Calculated properties

At the rSCAN level, Ag5PdSn2 (I4/mmm) (remark: doubtful: it includes the strain energy of another functional's geometry) shows an energy of mixing from Pd3Sn and Ag3Sn in the Pm-3m structure of 3.250 meV/atom.